| crystal | system | method | remark | result |
|---|---|---|---|---|
| amorphous oxide of In and Ga in the atomic ratio 1:1 | O atom (bonded to 4 In; to 3 In without the defect; 3.10 Å from the defect) at an O vacancy (charge 0; the missing O was bonded to 2 In and 1 Ga; nearest metals Ga at 1.6 Å, In at 2.0 Å, In at 2.3 Å, In at 3.6 Å and In at 3.7 Å) | DFT-r2SCAN | not checked against measurements; a learned potential made the glass; with the core hole its sign may differ | O 1s binding energy shift without final-state effects, relative to the O average in the defect-free film -0.25 eV; O 1s BE shift (initial state only, same atom, defective minus pristine) 0.04 eV |
| amorphous In-Ga-Zn-O (In:Ga:Zn = 3:2:1) | O atom (bonded to 2 In and 2 Zn; 3.60 Å from the defect) at interstitial H (charge -1; as a hydroxyl; nearest metals Ga at 2.5 Å, In at 2.6 Å, Zn at 2.6 Å, Zn at 3.0 Å and In at 3.1 Å) | DFT-r2SCAN | not checked against measurements; a learned potential made the glass; it may ionize in a larger cell; metals trap two of the electrons, and in HSE06 such forms are almost never as stable as charge +1; includes a lasting rearrangement of the glass; without the cell's charged background, about 0.2 eV higher per unit of positive charge; with the core hole its sign may differ | O 1s binding energy shift without final-state effects, relative to the O average in the defect-free film 0.00 eV; O 1s BE shift (initial state only, same atom, defective minus pristine) 0.00 eV |
| amorphous oxide of In and Ga in the atomic ratio 3:1 | O atom (bonded to 3 In and 1 Ga; 3.33 Å from the defect) at interstitial H (charge -1; as a hydroxyl; nearest metals In at 2.6 Å, In at 2.6 Å, In at 2.7 Å, In at 2.7 Å and In at 3.1 Å) | DFT-r2SCAN | not checked against measurements; a learned potential made the glass; metals trap two of the electrons, and in HSE06 such forms are almost never as stable as charge +1; includes a lasting rearrangement of the glass; without the cell's charged background, about 0.2 eV higher per unit of positive charge; with the core hole its sign may differ | O 1s binding energy shift without final-state effects, relative to the O average in the defect-free film 0.68 eV; O 1s BE shift (initial state only, same atom, defective minus pristine) 0.29 eV |
| amorphous In-Ga-Zn-O (In:Ga:Zn = 2:1:3) | O atom (bonded to 2 Ga and 1 Zn; 1.63 Å from the defect) at an O vacancy holding two H (charge +2; as one H on metal and a hydroxyl; the missing O was bonded to 1 Ga and 3 Zn; nearest metals Zn at 1.9 Å, Zn at 2.0 Å, Zn at 2.3 Å, Ga at 3.1 Å and Zn at 3.4 Å) | DFT-r2SCAN | not checked against measurements; a learned potential made the glass; without the cell's charged background, about 0.2 eV higher per unit of positive charge; with the core hole its sign may differ | O 1s binding energy shift without final-state effects, relative to the O average in the defect-free film 0.56 eV; O 1s BE shift (initial state only, same atom, defective minus pristine) 0.23 eV |
| amorphous In-Ga oxide (In:Ga = 2:1) | O atom (bonded to 3 In and 1 Ga; 2.47 Å from the defect) at an O vacancy with one H 2.6 Å away (charge -1; as H on metal; the missing O was bonded to 2 In and 1 Ga; the metals nearest to the vacant site are In at 1.4 Å, In at 1.9 Å, Ga at 2.2 Å, In at 3.4 Å and In at 3.4 Å) | DFT-r2SCAN | not checked against measurements; a learned potential made the glass; metals trap two of the electrons, and in HSE06 such forms are almost never as stable as charge +1; without the cell's charged background, about 0.2 eV higher per unit of positive charge; with the core hole its sign may differ | O 1s binding energy shift without final-state effects, relative to the O average in the defect-free film 0.29 eV; O 1s BE shift (initial state only, same atom, defective minus pristine) 0.19 eV |
| amorphous oxide of Ga and Zn in the atomic ratio 1:2 | O atom (bonded to 2 Ga and 1 Zn; 3.57 Å from the defect) at interstitial H (charge -1; as H on metal; nearest metals Zn at 1.6 Å, Ga at 2.9 Å, Zn at 3.0 Å, Zn at 3.2 Å and Ga at 3.4 Å) | DFT-r2SCAN | not checked against measurements; a learned potential made the glass; usually not the lowest form at this charge; without the cell's charged background, about 0.2 eV higher per unit of positive charge; with the core hole its sign may differ | O 1s binding energy shift without final-state effects, relative to the O average in the defect-free film 0.70 eV; O 1s BE shift (initial state only, same atom, defective minus pristine) -0.02 eV |
| amorphous oxide of In and Zn in the atomic ratio 1:2 | O atom (bonded to 1 In and 3 Zn; 3.66 Å from the defect) at interstitial H (charge -1; as H on metal; nearest metals Zn at 1.6 Å, In at 2.2 Å, Zn at 2.4 Å, Zn at 3.1 Å and In at 3.3 Å) | DFT-r2SCAN | not checked against measurements; a learned potential made the glass; usually not the lowest form at this charge; without the cell's charged background, about 0.2 eV higher per unit of positive charge; with the core hole its sign may differ | O 1s binding energy shift without final-state effects, relative to the O average in the defect-free film -0.12 eV; O 1s BE shift (initial state only, same atom, defective minus pristine) -0.13 eV |
| amorphous InGaZnO4 (cooled at 3 K/ps) | O atom (bonded to 2 In and 1 Zn; 3.33 Å from the defect) at an O vacancy (charge +2; the missing O was bonded to 2 In, 1 Ga and 1 Zn; nearest metals Zn at 2.3 Å, Ga at 2.3 Å, In at 2.4 Å, In at 2.4 Å and Zn at 3.7 Å) | DFT-r2SCAN | not checked against measurements; a learned potential made the glass; without the cell's charged background, about 0.2 eV higher per unit of positive charge; with the core hole its sign may differ | O 1s binding energy shift without final-state effects, relative to the O average in the defect-free film -0.38 eV; O 1s BE shift (initial state only, same atom, defective minus pristine) 0.17 eV |
| amorphous oxide of In and Ga in the atomic ratio 1:5 | O atom (neighbours Ga at 1.81 Å (which has 4 O), Ga at 1.86 Å (4 O), Ga at 1.93 Å (5 O)), quenched, defect-free, sample ID 5 | DFT-r2SCAN | not checked against measurements; a learned potential made the glass | O 1s binding energy shift without final-state effects, relative to the O average in the defect-free film -0.14 eV |
| Ga2O3 in the amorphous phase | O atom (bonded to 3 Ga; 2.49 Å from the defect) at interstitial H (charge -1; as a hydroxyl; nearest metals Ga at 2.5 Å, Ga at 2.5 Å, Ga at 2.7 Å, Ga at 2.9 Å and Ga at 3.1 Å) | DFT-r2SCAN | not checked against measurements; a learned potential made the glass; metals trap two of the electrons; without the cell's charged background, about 0.2 eV higher per unit of positive charge; with the core hole its sign may differ | O 1s binding energy shift without final-state effects, relative to the O average in the defect-free film -0.28 eV; O 1s BE shift (initial state only, same atom, defective minus pristine) 0.19 eV |
| amorphous oxide of Ga and Zn in the atomic ratio 5:1 | O atom (bonded to 2 Ga and 2 Zn; 3.52 Å from the defect) at interstitial H (charge -1; as a hydroxyl; nearest metals Ga at 2.4 Å, Ga at 2.5 Å, Ga at 2.6 Å, Ga at 2.6 Å and Ga at 2.9 Å) | DFT-r2SCAN | not checked against measurements; a learned potential made the glass; metals trap two of the electrons; includes a lasting rearrangement of the glass; without the cell's charged background, about 0.2 eV higher per unit of positive charge; with the core hole its sign may differ | O 1s binding energy shift without final-state effects, relative to the O average in the defect-free film -0.15 eV; O 1s BE shift (initial state only, same atom, defective minus pristine) 0.30 eV |
| amorphous oxide of Ga and Zn in the atomic ratio 2:1 | O atom (bonded to 2 Ga and 1 Zn; 2.66 Å from the defect) at an O vacancy with one H 3.6 Å away (charge -1; as H on metal; the missing O was bonded to 2 Ga and 1 Zn; the metals nearest to the vacant site are Ga at 1.5 Å, Ga at 1.6 Å, Zn at 2.1 Å, Ga at 3.2 Å and Ga at 3.2 Å) | DFT-r2SCAN | not checked against measurements; a learned potential made the glass; metals trap two of the electrons; includes a lasting rearrangement of the glass; without the cell's charged background, about 0.2 eV higher per unit of positive charge; with the core hole its sign may differ | O 1s binding energy shift without final-state effects, relative to the O average in the defect-free film -0.50 eV; O 1s BE shift (initial state only, same atom, defective minus pristine) 0.03 eV |
| amorphous oxide of In and Zn in the atomic ratio 1:1 | O atom (bonded to 3 In and 1 Zn; 3.93 Å from the defect) at interstitial H (charge +1; as a hydroxyl; nearest metals In at 2.6 Å, In at 2.7 Å, In at 2.7 Å, In at 2.8 Å and In at 2.9 Å) | DFT-r2SCAN | not checked against measurements; a learned potential made the glass; without the cell's charged background, about 0.2 eV higher per unit of positive charge; with the core hole its sign may differ | O 1s binding energy shift without final-state effects, relative to the O average in the defect-free film 0.17 eV; O 1s BE shift (initial state only, same atom, defective minus pristine) 0.10 eV |
| amorphous oxide of In and Zn in the atomic ratio 1:5 | O atom (bonded to 1 In and 3 Zn; 2.79 Å from the defect) at an O vacancy with one H 4.0 Å away (charge -1; as H on metal; the missing O was bonded to 4 Zn; the metals nearest to the vacant site are In at 1.9 Å, Zn at 2.0 Å, Zn at 2.0 Å, Zn at 2.0 Å and In at 3.2 Å) | DFT-r2SCAN | not checked against measurements; a learned potential made the glass; it may ionize in a larger cell; metals trap two of the electrons, and in HSE06 such forms are almost never as stable as charge +1; without the cell's charged background, about 0.2 eV higher per unit of positive charge; with the core hole its sign may differ | O 1s binding energy shift without final-state effects, relative to the O average in the defect-free film -0.35 eV; O 1s BE shift (initial state only, same atom, defective minus pristine) -0.04 eV |
| amorphous In-Ga-Zn-O (In:Ga:Zn = 1:2:1) | O atom (bonded to 1 In and 2 Ga; 3.01 Å from the defect) at an O vacancy holding one H (charge +1; as H on metal; the missing O was bonded to 1 In, 1 Ga and 1 Zn; nearest metals Zn at 2.0 Å, Ga at 2.0 Å, In at 2.9 Å, Ga at 3.1 Å and Ga at 3.2 Å) | DFT-r2SCAN | not checked against measurements; a learned potential made the glass; without the cell's charged background, about 0.2 eV higher per unit of positive charge; with the core hole its sign may differ | O 1s binding energy shift without final-state effects, relative to the O average in the defect-free film 0.84 eV; O 1s BE shift (initial state only, same atom, defective minus pristine) 0.26 eV |
| In2O3 in the amorphous phase | O atom (bonded to 4 In; 3.59 Å from the defect) at an O vacancy holding one H (charge +1; as H on metal; the missing O was bonded to 4 In; nearest metals In at 2.0 Å, In at 2.1 Å, In at 2.2 Å, In at 2.9 Å and In at 3.5 Å) | DFT-r2SCAN | not checked against measurements; a learned potential made the glass; without the cell's charged background, about 0.2 eV higher per unit of positive charge; with the core hole its sign may differ | O 1s binding energy shift without final-state effects, relative to the O average in the defect-free film -0.40 eV; O 1s BE shift (initial state only, same atom, defective minus pristine) -0.03 eV |
| amorphous oxide of In and Zn in the atomic ratio 1:3 | O atom (bonded to 3 Zn; 2.94 Å from the defect) at interstitial H (charge +1; as a hydroxyl; nearest metals Zn at 2.3 Å, Zn at 2.4 Å, In at 2.7 Å, Zn at 2.9 Å and Zn at 3.2 Å) | DFT-r2SCAN | not checked against measurements; a learned potential made the glass; includes a lasting rearrangement of the glass; without the cell's charged background, about 0.2 eV higher per unit of positive charge; with the core hole its sign may differ | O 1s binding energy shift without final-state effects, relative to the O average in the defect-free film -0.39 eV; O 1s BE shift (initial state only, same atom, defective minus pristine) 0.26 eV |
| amorphous In-Ga-Zn oxide (In:Ga:Zn = 1:3:2) | O atom (bonded to 2 In, 1 Ga and 1 Zn; to 1 In, 1 Ga and 1 Zn without the defect; 2.66 Å from the defect) at an O vacancy with one H 2.5 Å away (charge -1; as H on metal; the missing O was bonded to 2 In, 1 Ga and 1 Zn; the metals nearest to the vacant site are In at 1.8 Å, In at 1.9 Å, Ga at 2.3 Å, Zn at 2.5 Å and Zn at 3.7 Å) | DFT-r2SCAN | not checked against measurements; a learned potential made the glass; metals trap two of the electrons, and in HSE06 such forms are almost never as stable as charge +1; without the cell's charged background, about 0.2 eV higher per unit of positive charge; with the core hole its sign may differ | O 1s binding energy shift without final-state effects, relative to the O average in the defect-free film -0.16 eV; O 1s BE shift (initial state only, same atom, defective minus pristine) -0.22 eV |
| amorphous oxide of In and Zn in the atomic ratio 5:1 | O atom (bonded to 3 In and 1 Zn; 3.39 Å from the defect) at an O vacancy (charge 0; the missing O was bonded to 3 In; nearest metals In at 1.6 Å, In at 1.7 Å, In at 2.0 Å and In at 3.8 Å) | DFT-r2SCAN | not checked against measurements; a learned potential made the glass; with the core hole its sign may differ | O 1s binding energy shift without final-state effects, relative to the O average in the defect-free film 0.18 eV; O 1s BE shift (initial state only, same atom, defective minus pristine) 0.15 eV |
| amorphous In-Zn oxide (In:Zn = 2:1) | O atom (bonded to 3 In and 1 Zn; 3.95 Å from the defect) at an O vacancy holding two H (charge +2; as one H on metal and a hydroxyl; the missing O was bonded to 4 In; nearest metals In at 2.1 Å, In at 2.3 Å, In at 2.3 Å, In at 2.7 Å and Zn at 3.7 Å) | DFT-r2SCAN | not checked against measurements; a learned potential made the glass; without the cell's charged background, about 0.2 eV higher per unit of positive charge; with the core hole its sign may differ | O 1s binding energy shift without final-state effects, relative to the O average in the defect-free film -0.27 eV; O 1s BE shift (initial state only, same atom, defective minus pristine) 0.23 eV |
| amorphous In-Ga-Zn-O (In:Ga:Zn = 2:1:1) | O atom (bonded to 1 In, 1 Ga and 1 Zn; 3.88 Å from the defect) at an O vacancy (charge +2; the missing O was bonded to 1 In, 2 Ga and 1 Zn; nearest metals In at 1.9 Å, Ga at 2.2 Å, Zn at 2.2 Å, Ga at 2.3 Å and Zn at 2.9 Å) | DFT-r2SCAN | not checked against measurements; a learned potential made the glass; without the cell's charged background, about 0.2 eV higher per unit of positive charge; with the core hole its sign may differ | O 1s binding energy shift without final-state effects, relative to the O average in the defect-free film 0.17 eV; O 1s BE shift (initial state only, same atom, defective minus pristine) 0.23 eV |
| amorphous In-Ga-Zn oxide (In:Ga:Zn = 4:1:1) | O atom (bonded to 2 In and 1 Ga; 3.68 Å from the defect) at interstitial H (charge -1; as a hydroxyl; nearest metals Zn at 2.4 Å, In at 2.6 Å, In at 2.7 Å, In at 3.0 Å and In at 3.3 Å) | DFT-r2SCAN | not checked against measurements; a learned potential made the glass; metals trap two of the electrons, and in HSE06 such forms are almost never as stable as charge +1; includes a lasting rearrangement of the glass; without the cell's charged background, about 0.2 eV higher per unit of positive charge; with the core hole its sign may differ | O 1s binding energy shift without final-state effects, relative to the O average in the defect-free film -0.03 eV; O 1s BE shift (initial state only, same atom, defective minus pristine) -0.08 eV |
| amorphous In-Ga-Zn-O (In:Ga:Zn = 1:1:4) | O atom (bonded to 1 Ga and 3 Zn; 3.04 Å from the defect) at interstitial H (charge +1; as a hydroxyl; nearest metals Zn at 2.3 Å, Ga at 2.6 Å, Ga at 2.7 Å, In at 2.9 Å and Zn at 2.9 Å) | DFT-r2SCAN | not checked against measurements; a learned potential made the glass; without the cell's charged background, about 0.2 eV higher per unit of positive charge; with the core hole its sign may differ | O 1s binding energy shift without final-state effects, relative to the O average in the defect-free film 0.55 eV; O 1s BE shift (initial state only, same atom, defective minus pristine) 0.12 eV |
| amorphous In-Ga-Zn-O (In:Ga:Zn = 2:3:1) | O atom (bonded to 1 In, 1 Ga and 1 Zn; 3.98 Å from the defect) at an O vacancy (charge +2; the missing O was bonded to 1 In and 2 Ga; nearest metals Ga at 2.4 Å, In at 2.5 Å, Ga at 3.4 Å, In at 3.4 Å and Ga at 3.4 Å) | DFT-r2SCAN | not checked against measurements; a learned potential made the glass; includes a lasting rearrangement of the glass; without the cell's charged background, about 0.2 eV higher per unit of positive charge; with the core hole its sign may differ | O 1s binding energy shift without final-state effects, relative to the O average in the defect-free film 0.04 eV; O 1s BE shift (initial state only, same atom, defective minus pristine) 0.03 eV |